Simulation summary

formula & symmetry & system & functional & remark & result \\
\hline
CHF3 on substrate-free monolayer h-BN & - & coverage 0.74 per nm², intact & r2SCAN+rVV10 & not checked against measurements & binding energy to the surface (negative if bound) -0.21 eV \\
polar AbA BcB configuration of parallel bilayer WS2 & - & under a vertical pressure of 2 GPa, sites lettered from the bottom, anions in capitals & optB86b-vdW & not checked against measurements & calculated E_gap 1.30 eV \\
Nb3Al2N & P4132 & r2SCAN structure & LAK + Boltzmann transport with a constant mean free path & the same calculation in r2SCAN missed its lab check & Hall carrier density at 295 K from the absolute value of the average Hall coefficient 0.389 ×10²² cm⁻³; carrier Hall mobility normalised to a mean free path of 1 nm at 295 K 3.97 cm²/(V s) \\
amorphous HfO2 with 6.7 OH per 100 Å² of surface & - & reaction Ru(tmm)(CO)3 → Ru(tmm)(CO)2* + CO (Ru(tmm)(CO)3 = tricarbonyl(trimethylenemethane)ruthenium), 1.19 nm² cell & r2SCAN+rVV10 & one patch of a glass that a learned potential made & Ru–O separation at the saddle point for the bond that forms 2.79 Å; Ru–C separation at the saddle point for the bond that breaks 2.51 Å; minimum possible magnitude of the transition state's imaginary frequency 138 cm^-1; ZPE correction to the transition-state energy, relative to the separated reactants -0.03 eV \\
amorphous In-Ga-Zn oxide (In:Ga:Zn = 10:1:1) & - & In atom (bonded to 7 O at 2.07 to 2.57 Å), defect-free, quenched sample 1 & LAK on r2SCAN geometries & such values missed their lab check, which had only other elements; a learned potential made the glass & ¹¹⁵In quadrupolar coupling constant C_Q -358 MHz \\
SiCl3N(C(CH3)(NCH(CH3)2))(CH(CH3)2)/NiSi2(111) (Si-terminated) & - & - & detailed balance with unit sticking on optB88-vdW//rev-vdW-DF2 & the same calculation in rev-vdW-DF2 missed its lab check on binding energies; a lower, chelated state may have been missed & log10 of the thermal desorption rate constant k_des in s⁻¹ at 200 °C 12.0; log10 of the thermal desorption rate constant k_des in s⁻¹ at 300 °C 13.0; log10 of the thermal desorption rate constant k_des in s⁻¹ at 400 °C 13.7 \\
decomposition of adsorbed Ta(CH3CH(CH2)CH3)I4 to adsorbed Ta(CH3C(CH2)CH3)I4 and an adsorbed hydrogen atom on the aluminum-terminated (110) surface of Al3Ta & - & - & optB88-vdW//rev-vdW-DF2 & the same calculation in rev-vdW-DF2 missed its lab check & activation barrier relative to the adsorbed reactant 1.30 eV \\
the gas-phase dissociative ionization e⁻ + SiMe3(NMe2) → SiMe3⁺ + NMe2 + 2 e⁻ & - & - & ωB97M-V//ωB97X-D3(BJ) & not checked against measurements & thermodynamic threshold (T = 0 K) 10.18 eV \\
gas-phase dissociative ionization e⁻ + HfMe(NMe2)2 → HfMe(NMe2)⁺ + NMe2 + 2 e⁻ & - & - & PBE0-D3(BJ)//ωB97X-D3(BJ) & not checked against measurements & thermodynamic threshold (T = 0 K) 9.83 eV \\
ZrO2 in the monoclinic P21/c phase with Ge on 12.5% of cation sites, the dopants occupying adjacent cation planes in turn, planes perpendicular to the polar-phase b axis & - & stress-free, Zr28Ge4O64 cell & r²SCAN & not checked against measurements; the monoclinic phase is strongly distorted & pseudocubic short-axis length 5.099 Å; intermediate edge length of the pseudocubic cell 5.131 Å; largest pseudocubic lattice parameter 5.376 Å \\
gaseous Mn(OH)(CO)3 & - & name: tricarbonyl(hydroxo)manganese & B2GP-PLYP-D3(BJ)//ωB97X-D3(BJ) & not checked against measurements; the double hybrid and the other functionals disagree; spin-contaminated & vertical electron affinity EA_v -0.02 eV; EA_adiab 0.47 eV; anion vertical electron detachment energy (VEDE) 1.01 eV \\
a-InGaZnO4 at a low density of 5.53 g/cm³ & - & O vacancy (charge +1; the missing O was bonded to 1 In, 1 Ga and 1 Zn; nearest metals In at 2.3 Å, Zn at 2.3 Å, Ga at 2.6 Å, Zn at 3.2 Å and Zn at 3.4 Å) & LAK on r2SCAN geometries & not checked against measurements; a learned potential made the glass; it may ionize in a larger cell & standard deviation σ of the entire In, Ga and H hyperfine pattern in ESR 561.9 mT; overall ESR hyperfine broadening from In, Ga and H nuclei (standard deviation σ, single dominant nucleus excluded) 18.7 mT; unpaired-spin participation ratio relative to the cell size (about 170 atoms) 0.032 \\
ZnEt2 adsorbed on Ge(100)-(2×1), with one OH and one H on each dimer, and every OH on the same side of the row & - & coverage 0.78 per nm², reacted: split into ZnC2H6O (with OH from the surface, on O) and C2H5 (on Ge), 1 Zn-C bond opened & RPBE-D3//r2SCAN+rVV10 & not checked against measurements; other products may be lower & ΔE_ads, reactive, from the gas phase (exothermic < 0) -1.26 eV \\
gas-phase reaction AlH2(SiMe3) → AlH2 + SiMe3 & - & - & a collision-limit estimate on ωB97M(2)//PBE0-D3(BJ) & not checked against measurements & upper bound on log10(k∞/s⁻¹) at 200 °C -14.1; upper bound on log10(k∞/s⁻¹) at 300 °C -8.6; upper bound on log10(k∞/s⁻¹) at 400 °C -4.7 \\
gas-phase dissociation TeMe⁺ → Te + CH3⁺ & - & - & ωB97M-V//ωB97X-D3(BJ) & not checked against measurements & dissociation energy at 0 K 3.63 eV \\
In-Ga-Zn oxide (amorphous, 1:2:1 metal atomic ratio) & - & H atom (of a hydroxyl; nearest O at 1.025 and 1.43 Å; its O has Ga at 1.81 Å (which has 4 O), In at 2.09 Å (5 O)) at an O vacancy holding two H (charge +2; as one H on metal and a hydroxyl; the missing O was bonded to 1 Ga and 3 Zn; nearest metals Zn at 1.8 Å, Zn at 1.9 Å, Zn at 2.1 Å, Ga at 2.4 Å and In at 3.4 Å) & HSE06 on r2SCAN geometries & such values missed their lab check, which had only other elements; a learned potential made the glass & NQCC C_Q for ²H 0.137 MHz; quadrupolar asymmetry parameter ηQ 0.15 \\
Mo(NMe2)4 adsorbed on bare TiN(100) & - & coverage 0.86 per nm², intact & vdW-DF2 & - & length of the shortest adsorbate-to-surface Mo-Ti bond 2.73 Å \\
α-PbO2-type TiO2 with 1 La for Ti and 1 Cl for O in 8 formula units & - & lowest arrangement found, stress-free & PBEsol & the same calculation in r2SCAN+rVV10 missed its lab check; the α-PbO2-type cell is partly reconstructed; these methods wrongly put other TiO2 phases below rutile; the α-PbO2-type cell's phonons weren't tested & relative phase energy E − E(rutile) 18.7 meV per formula unit \\
cubic cobalt disilicide (CoSi2) & Fm-3m, no. 225 & freestanding [110]-oriented nanowire, 1.32 nm in diameter,, 41 atoms per repeat, as Co14Si27 & PBEsol on rescaled r2SCAN geometries & not checked against measurements & energy per atom relative to the bulk crystal at 0 K (excess atoms referenced to Co metal) 0.483 eV/atom; nominal-area surface energy γ (0 K, excess atoms at the chemical potential of bulk Co metal) 2.04 J/m2 \\
wurtzite GaN co-doped with Sr (25% of cation sites) and Hf (25% of cation sites) & - & stress-free, one quasi-random Ga24Sr12Hf12N48 cell & LDA & not checked against measurements & electromechanical coupling coefficient k_t² 13.0 % \\
Si40C44H60 model of a-SiC:H at 42 at% H & - & reaction Si-H + HCl → Si-Cl + H2 of one molecule with one Si-H bond, at one 1.49 Å bond picked for a low transition state, with the attacked Si bonded to 1 H and 3 C, and the leaving H to 1 Si & rev-vdW-DF2 on r2SCAN+rVV10 geometries & barely checked against measurements; the glass is a bond-switching model; probably about 0.2 eV too low, to judge by coupled cluster on molecules & E(TS) − E(free molecule) − E(empty glass) 0.66 eV; activation barrier ΔE‡ referenced to the molecule's most stable precursor state at the bond 0.78 eV \\
reaction 3 Mo(CO)6(g) + 4/3 SiH3Cl(g) → Mo3Si(s) + 1/3 SiCl4(g) + 18 CO(g) + 2 H2(g) & - & - & ωB97M(2) with measured sublimation enthalpies and rev-vdW-DF2's formation energy of the solid & the same calculation in ωB97M-V missed its lab check & ΔHr at 298 K 7.65 eV \\
C DB with three Si nearest neighbours near the interface of SiO2/4H-SiC, polar faces & - & 0.8 Å into the 4H-SiC from interface 2, the C face, (000-1), of 4H-SiC against SiO2, total charge +1, reaction: C-H → bare C + H in a nearby bond & HISS + transition-state theory with a kT/h prefactor & one path at one site in one model; the same calculation in HSE06 missed its lab check & log10(k_rev/s⁻¹) with zero-point energy correction at 125 °C 1.5; log10(k_rev/s⁻¹) with zero-point energy correction at 400 °C 6.4 \\
the aqueous conversion of [CdF3(H2O)3]⁻ (octahedral, singlet) to [CdF3(H2O)4]⁻ (capped trigonal prismatic, singlet) & - & balanced by liquid water & ωB97M-V/SMD//B3LYP-D4 with 12 explicit outer waters and a learned potential's vibrations & not checked against measurements; unsure by about 10 kJ/mol & standard Gibbs energy difference (products − reactants) at 25 °C 45.0 kJ mol⁻¹ \\